{"compound": "ordered Ba0.5Ca1.5Zn(1 0 1)", "space_group": "P4mm", "system": "Zn termination above Zn and BaCa and, on the other side, Ca termination above Ca and BaCa", "method": "r2SCAN", "average surface formation energy [J/m²]": 0.68, "mean direction-averaged surface stress (tensile positive) [N/m]": -0.3}
{"compound": "B2 O5 Pb2", "space_group": "P1", "system": "europium on the lead site, Wyckoff site 1a, x = 0.66, y = 0.47, z = 0.66", "method": "r²SCAN with HSE06 band edges", "(+1/0) donor level above the valence band [eV]": 1.77, "(+1/0) donor level below the conduction band [eV]": 1.99, "(0/−1) acceptor level above the valence band [eV]": 3.62, "(0/−1) acceptor level below the conduction band [eV]": 0.14}
{"compound": "low-temperature orthorhombic La2NiO4", "method": "r²SCAN+U", "magnetic moment per atom [μB/atom]": 0.0}
{"compound": "anatase TiO2", "system": "oxygen vacancy complexed with fluorine on the oxygen site", "method": "HSE06", "remark": "shallow levels aren't counted", "most favorable charge state for all E_F from VBM to CBM [e]": 3}
{"compound": "monoclinic HfO2", "space_group": "P2_1/c", "system": "silicon on the hafnium site complexed with sulfur on the oxygen site", "method": "HSE06", "remark": "a level of S_O–Si_Hf may be missing", "binding energy E_b (energy released on pairing) for Fermi level in the middle of the gap [eV]": 2.07, "binding energy E_b (energy released on pairing) for neutral pair from neutral constituents [eV]": 2.07}
{"compound": "BaPdF5", "space_group": "C2/c", "system": "(100) surface, ending in F over F and BaPdF", "method": "r2SCAN", "site-projected magnetic moment of the outermost Pd atoms [Bohr magnetons]": 0.46}
{"compound": "O6 Pd1 Sr1 W1(11-22)", "space_group": "P312", "system": "O termination above 2 O", "method": "r2SCAN", "calculated E_g,surf [eV]": 0.27}
{"compound": "Ag2 Mg1 S4 Sn1(1 1 2)", "space_group": "I-4", "system": "a half-occupied layer of S termination above 2 S and Ag2MgSn, from the bulk band edges", "method": "r2SCAN", "conduction band minimum below the vacuum level [eV]": 5.2}